Computed values

The reaction HfCl4 → HfCl3* + Cl* at a full inhibitor layer of (dimethylamino)trimethylsilane (bound by SiMe3(NMe2) → SiC5H14N* + ½ H2; 2.0 per nm²) on clean copper (100) surface (A = 1.01 nm² per cell) was studied in r²SCAN+rVV10 (remark: the inhibitors move aside, over an unknown barrier), where its partial charge of the reacting Cu atom at the transition state from Bader analysis equals 0.16 e, its partial charge of the reacting Hf atom at the transition state from Bader analysis equals 2.25 e and its partial charge of the reacting Cl atom at the transition state from Bader analysis equals -0.63 e.